[HSE06 ΔSCF on r2SCAN+rVV10 geometries] 4H-SiC(0001) surface whose top silicon atoms each carry one chemisorbed OH, Hf atom (bonded to 4 F, and to 3 O of the surface) of intact adsorbed HfF4, at a coverage of 1.02/nm² (remark: not checked against measurements; an idealized termination; less sure for a transition metal in a compound): core-level Hf 4f7/2 binding-energy shift (relative to Hf bonded to 4 F in gaseous HfF4) = -3.24 eV